DFT results

C15H9BrCrO3 [P-1] by r²SCAN+rVV10 → electron band mass 4.30 mₑ
RbCuTiS3 [P2_1/m] by r2SCAN meta-GGA → electron band mass 1.30 mₑ
moctezumite (PbUTe2O8) by r²SCAN+rVV10 → electron band mass 27.00 mₑ
LaBi3O4I4 [Amm2] by r²SCAN+rVV10 → electron band mass 0.29 mₑ
FeGeSbO6 [P-31c] by r²SCAN+U → electron band mass 7.60 mₑ
C14H20N2O2 [P2_1/c] by r²SCAN+rVV10 → electron band mass 7.60 mₑ
CoPuO4(OH)2 [P-1] by r²SCAN+U → electron band mass 3.80 mₑ
Cs3Br2Cl [Immm] by r²SCAN+rVV10 → electron band mass 0.40 mₑ
Ba2LaOsO6 [Fm-3m] by r2SCAN meta-GGA → electron band mass 0.85 mₑ
C8H20N2O9 [C2/c] by r²SCAN+rVV10 → electron band mass 15.00 mₑ
CrB2O4 [C2/c] by r²SCAN+U → electron band mass 1.80 mₑ
C9H6CoN6O2 [C2/m] by r²SCAN+rVV10 → electron band mass 30.00 mₑ
C16H10I2O2 [C2/c] by r²SCAN+rVV10 → electron band mass 1.50 mₑ
C9H11N3O2S [P-1] by r²SCAN+rVV10 → electron band mass 4.70 mₑ
CsRbPbBr4 [I4mm] by r²SCAN+rVV10 → electron band mass 0.34 mₑ
CoFe(PO4)2 [P2_1/m] by r²SCAN+U → electron band mass 21.00 mₑ
Sr3PoSe2 [P-3m1] by r²SCAN+rVV10 → electron band mass 0.39 mₑ
C8H8O2 [P-1] by r²SCAN+rVV10 → electron band mass 2.30 mₑ
MgV3O(PO4)3 [P21] by r²SCAN+U → electron band mass 8.50 mₑ
C16H22O2 [P-1] by r²SCAN+rVV10 → electron band mass 8.70 mₑ
C7H4F2O2 [P2_1/c] by r²SCAN+rVV10 → electron band mass 3.40 mₑ
AsPO5 [P2_12_12_1] by r2SCAN meta-GGA → electron band mass 0.53 mₑ
Hf(HPO3)2 [P-3m1] by r²SCAN+rVV10 → electron band mass 0.88 mₑ
K2MnIn2O6 [C2/m] by r²SCAN+U → electron band mass 6.40 mₑ